DFT results

| Formula | Symmetry | Theory | Remark | Magnetic moment [μB/atom] |
|---|---|---|---|---|
| LaNiGa3 | I4mm | r2SCAN meta-GGA | - | 0.00 |
| KSc18B30Sb6 | P-31m, no. 162 | r2SCAN meta-GGA | - | 0.00 |
| Pb4Os4O13 | F-43m | r2SCAN meta-GGA | - | 0.00 |
| Li3Ca9Nd3Mg34Zn9 | R3m, no. 160 | r2SCAN meta-GGA | 4f moments left out | 0.00 |
| Ba13Ta16O48 | Fm-3m, no. 225 | r2SCAN meta-GGA | - | 0.00 |
| ordered Cs0.5Rb0.5Sc3Hf2N6 | P2/m, no. 10 | r2SCAN meta-GGA | - | 0.00 |
| NaInZrTeSe6 | C2, no. 5 | r²SCAN+rVV10 | - | 0.00 |
| RbPd2Te2 | I4/mmm, no. 139 | r²SCAN+rVV10 | - | 0.00 |
| ScSnS2Br | Pnma, no. 62 | r²SCAN+rVV10 | - | 0.00 |
| BaOs2Si2 | I4/mmm | r2SCAN meta-GGA | - | 0.00 |
| NiIrSb2 | P-3m1, no. 164 | r2SCAN meta-GGA | - | 0.00 |
| Ta5B2C4 | P63/mmc | r2SCAN meta-GGA | - | 0.00 |
| La10Mg5Ga2Ge3O29 | P1, no. 1 | r²SCAN+U | - | 0.00 |
| Zn3Se2S | P3m1, no. 156 | r²SCAN+rVV10 | - | 0.00 |
| CsRh3O6 | C2/m, no. 12 | r2SCAN meta-GGA | the magnetic order is undecided | 0.00 |
| Co5Si | P4/mmm | r2SCAN meta-GGA | - | 1.23 |